[an optimally tuned hybrid (PBE-based)] layered α-LiAlO2: calculated excess of the least direct gap over the band gap, by the optimally tuned hybrid = 0.10 eV, tuned share of exact exchange at short range = 35.5 %, spread of the Wannier function that it's tuned on = 0.84 Å²
[r²SCAN] monoclinic K2TlSbO3 (Cm, no. 8): volume = 24 Å³ per atom
[HSE] orthorhombic Cs4BaI6 (Immm, no. 71): calculated band gap = 4.5 eV
[r²SCAN] wurtz-stannite Li2CdSiS4: largest coupling of a longitudinal thickness vibration = 2.2 %, largest longitudinal piezoelectric strain coefficient = 6.8 pC/N, largest longitudinal piezoelectric stress coefficient = 0.35 C/m², largest transverse coefficient e31,f of a clamped film = 0.34 C/m², largest longitudinal piezoelectric voltage coefficient = 96.0 mV m/N, largest harvesting figure e31,f²/ε = 1.7 GPa
[r2SCAN+rVV10, averaged at 300 K] cubic RhPS (P213, no. 198): mean hole mass = 0.45 mₑ
[HSE] triclinic K2Cd(SeO4)2·2H2O (P-1, no. 2): calculated band gap = 5.3 eV
[HSE] orthorhombic BaBr2F (Cmce, no. 64): calculated least direct gap = 3.31 eV
[r2SCAN+rVV10] AgGaGeTe4 (I-4): net moment = 0.0 μB per atom